Simulation summary

| formula | symmetry | functional | E_form [eV atom⁻¹] |
|---|---|---|---|
| Ca2ScTaO6 | P21/c | r2SCAN meta-GGA | -3.50 |
| stillwellite-type BaBAsO5 | - | HSE06 hybrid DFT | -2.30 |